gaseous RhH(PF3)2⁺ (doublet, cation of: hydridobis(trifluorophosphine)rhodium) was studied in ωB97X-D3(BJ), where its Hirshfeld charge on the Rh atom equals 0.40 e, its Hirshfeld charge on the H atom equals 0.00 e, its Hirshfeld charge on each trifluorophosphine ligand equals 0.30 e, its Hirshfeld spin population on the Rh atom equals 0.97, its Hirshfeld spin population on the H atom equals 0.00 and its Hirshfeld spin population on each trifluorophosphine ligand equals 0.02. gaseous RhMe(CO)3⁻ (doublet, anion of: tricarbonyl(methyl)rhodium) was studied in ωB97X-D3(BJ), where its Hirshfeld charge on the Rh atom equals 0.05 e, its Hirshfeld charge on the methyl ligand equals -0.31 e, its least positive Hirshfeld charge on one carbonyl ligand equals -0.25 e, its most positive Hirshfeld charge on one carbonyl ligand equals -0.23 e, its Hirshfeld spin population on the Rh atom equals 0.14 and its Hirshfeld spin population on the methyl ligand equals 0.05. Within ωB97X-D3(BJ), gaseous Rh(C5Me5)⁺ (doublet, cation of: (pentamethylcyclopentadienyl)rhodium) is found to have a Hirshfeld charge on the Rh atom of 0.48 e, a Hirshfeld charge on the pentamethylcyclopentadienyl ligand of 0.52 e, a Hirshfeld spin population on the Rh atom of 0.73 and a Hirshfeld spin population on the pentamethylcyclopentadienyl ligand of 0.27. gaseous RhH(CO) (name: carbonylhydridorhodium) was studied in ωB97X-D3(BJ), where its Hirshfeld charge on the Rh atom equals 0.18 e, its Hirshfeld charge on the H atom equals -0.07 e and its Hirshfeld charge on the carbonyl ligand equals -0.11 e.